Calculated properties

With DFT-r2SCAN, we obtain for a Zn atom (bonded to 4 O; 2.59 Å from the defect) at interstitial H (charge -1; as a hydroxyl; nearest metals Ga at 2.5 Å, Zn at 2.6 Å, Ga at 2.7 Å, Zn at 2.7 Å and Zn at 2.7 Å) in amorphous Ga-Zn oxide (Ga:Zn = 1:2) (remark: not checked against measurements; a learned potential made the glass; metals trap two of the electrons, and in HSE06 such forms are almost never as stable as charge +1; without the cell's charged background, about 0.2 eV higher per unit of positive charge; with the core hole its sign may differ) an initial-state Zn 1s core-level binding energy shift relative to the Zn average in the defect-free film of -0.50 eV and an initial-state Zn 1s core-level binding energy shift relative to the same atom in the defect-free structure of -0.05 eV. Calculations on Hf diffusion along the Σ5 (310)[001] symmetric tilt grain boundary in fcc Rh with RPBE (remark: the same calculation in r2SCAN missed its lab check; may depend on the cell's width) yield a [1-30] diffusion activation energy, migration plus any defect formation of 2.31 eV, a minimum activation energy over directions, referenced to bulk diffusion of -1.16 eV and an activation energy in the easiest direction minus the bulk value, plus the segregation energy of -1.82 eV. With ωB97M-V/SMD//B3LYP-D4, we obtain for TS3 for Si–N cleavage in SiF3-NHSiH3 (Si3N4 cluster model) by OH⁻ in water (2 further explicit waters, etchant at 1 mol/L, associative path; at this point: Si-N breaks and H transfer) a Wiberg bond order (WBO) of the silicon–nitrogen bond to the leaving group of 0.40, an IAO charge on the central Si atom of 1.98 e and an IAO partial charge of the leaving nitrogen atom of -0.96 e. Calculations on one impact of a neutral 50 eV Ar atom on uncovered amorphous Al2O3 surface (at normal incidence, lateral offsets 0.79 Å from O (0.6 Å down from the top) and 0.88 Å from Al (1.2 Å down from the top), surface at 0 K) with r2SCAN molecular dynamics (remark: not checked against measurements; one trajectory, not a mean; a learned potential made the glass) yield a count of broken slab bonds among the remaining atoms after relaxation of 5 and a number of new slab bonds among the atoms that stay, after relaxing of 7.